Crystal, Method, Density of states within about 0.2 eV of the Fermi level [states/eV per atom], Mean Fermi velocity [10⁵ m/s], Spin polarisation near the Fermi level [%], Largest spin moment on one atom [μB], observed
Heusler Co2MnGe, DFT-r2SCAN, 0.315, 5.484, 78.64, 3.253, "ordered moment 3.6 μB (L21, for Mn)"